First-principles data

We ran r²SCAN+rVV10 on the reaction O-H* + Hf(OiPr)4 → O-Hf(OiPr)3* + iPrOH (first ligand exchange) on α-cristobalite SiO2(101) with 4.9 single silanols per nm² (1.63 nm² cell) and found that its length of the new Hf-O bond in the product is 1.95 Å.